{"formula": "amorphous InGaZnO4 with a low mass density of 4.75 g cm⁻³", "case": "O atom (neighbours Ga at 1.84 Å (which has 4 O), Zn at 1.98 Å (4 O), In at 2.11 Å (5 O); 3.14 Å from the defect) at an O vacancy (charge +2; the missing O was bonded to 2 In and 1 Ga; nearest metals In at 2.2 Å, Ga at 2.3 Å, Zn at 2.8 Å and In at 3.3 Å), 1 eV broadening, energy scale calibrated to ZnO's measured peak", "xc": "LAK with a full core hole on r²SCAN geometries", "remark": "not checked against measurements; a learned potential made the glass; includes a lasting rearrangement of the glass", "X-ray absorption cross-section σ at O K-edge peak 1 of 3 [Mb]": 0.90, "σ_abs at O K-edge peak 2 of 3 [Mb]": 1.00, "absolute height of the 3rd of 3 oxygen K-edge absorption peaks [Mb]": 0.70}
{"formula": "dried amorphous SiO2, with strained, exposed Si and 1.4 free OH per nm²", "case": "N atom (in C6H16NSi; bonded to 2 C and Si) of reacted SiH3(NiPr2) (split into C6H16NSi (on O) and H (on Si)), coverage 0.69 per nm²", "xc": "r²SCAN ΔSCF on r²SCAN+rVV10 geometries", "remark": "not checked against measurements; one small patch, and a learned potential made the glass; the surface is metastable, as it has a lower form; other products may be lower", "N 1s XPS chemical shift vs. the N atom bonded to 2 C and Si in the free SiH3(NiPr2) molecule [eV]": -0.10, "initial-state part of the N 1s shift (relative to N bonded to 2 C and Si in gaseous SiH3(NiPr2)) [eV]": 0.56, "final-state (screening) part of the N 1s shift (relative to N bonded to 2 C and Si in gaseous SiH3(NiPr2)) [eV]": -0.66}